Computed values

Crystal & Case & Method & Remark & C_Q(⁶⁷Zn) [MHz] & Asymmetry parameter η of the electric field gradient tensor \\
\hline
InGaZnO$_4$ (amorphous, quench rate = 270 K/ps) & Zn atom (bonded to 3 O; to 4 O without the defect; 2.52 Å from the defect) at an O vacancy holding one H (charge -1; as H on metal; the missing O was bonded to 1 In, 1 Ga and 2 Zn; nearest metals Ga at 1.9 Å, Zn at 2.4 Å, Zn at 2.5 Å, In at 2.9 Å and Ga at 3.4 Å) & r2SCAN meta-GGA & such values missed their lab check; a learned potential made the glass; it may ionize in a larger cell; metals trap two of the electrons, and in HSE06 such forms are almost never as stable as charge +1 & 49.3 & 0.73 \\
amorphous In-Zn mixed oxide with a molar In-to-Zn ratio of 1:3 & Zn atom (bonded to 4 O; 3.80 Å from the defect) at interstitial H (charge +1; as a hydroxyl; nearest metals Zn at 2.5 Å, Zn at 2.5 Å, Zn at 2.6 Å, Zn at 2.6 Å and Zn at 2.6 Å) & r2SCAN meta-GGA & such values missed their lab check; a learned potential made the glass; includes a lasting rearrangement of the glass & -9.9 & 0.74 \\
In-Ga-Zn oxide (amorphous, 4:2:3 metal atomic ratio) & Zn atom (bonded to 5 O; 2.31 Å from the defect) at interstitial H (charge -1; as a hydroxyl; nearest metals Zn at 2.3 Å, Zn at 2.3 Å, Zn at 2.5 Å, In at 2.7 Å and In at 3.1 Å) & r2SCAN meta-GGA & such values missed their lab check; a learned potential made the glass; it may ionize in a larger cell; metals trap two of the electrons, and in HSE06 such forms are almost never as stable as charge +1 & 10.8 & 0.70 \\